Simulation summary

Calculations on tetragonal MnNbO4 in I-4m2 with r²SCAN yield an energy of formation of -2.34 eV/atom.

Calculations on CdAs2 in I4122 with HSE06 yield a bulk modulus in HSE06 of 43 GPa, a shear modulus in HSE06 of 22 GPa and a Young's modulus in HSE06 of 57 GPa.